Calculated properties

- thermal ALD of RuAl on Al/Ru-terminated RuAl(110) from Ru(chd)(CO)3, then Al(CH3)3, doses: 10 Pa for 2 s then 100 Pa for 10 s, with 5 s purges, chd: 1,3-cyclohexadiene: a mean-field microkinetic model on rev-vdW-DF2 (worse than guessing on published processes) (remark: this model missed its lab check; growth from the precursor alone may be false; the model has no sink for the precursor's carbon, so any that stays limits growth; no growth of RuAl, with solid C favoured; that may be false, as this functional puts deposition too far uphill) net Al growth per cycle (100 °C) 0.00 atoms/nm², net Ru growth per cycle (100 °C) 0.00 atoms/nm², net Al growth per cycle (200 °C) 0.00 atoms/nm², net Ru growth per cycle (200 °C) 0.00 atoms/nm², net Al growth per cycle (400 °C) 0.00 atoms/nm², net Ru growth per cycle (400 °C) 0.00 atoms/nm²
- β-Si3N4(0001) with NH2 and NH coverages of 6.0 and 6.0 nm⁻², etch step (*N)2(*NH)SiF + HF(g) → (*N)2SiF2···*NH2 (HF adding across the Si-N back bond (to *NH); biaxially strained by -4%), 1.38 nm² cell: r2SCAN+rVV10 zero-point correction to the activation barrier (from the adsorbed state) 0.03 eV